According to r²SCAN, tetragonal Fr<sub>2</sub>PdF<sub>5</sub> (P4/mmm) ((001)-plane biaxial strain: -0.5%) has a volume of 23.0 Å³ per atom.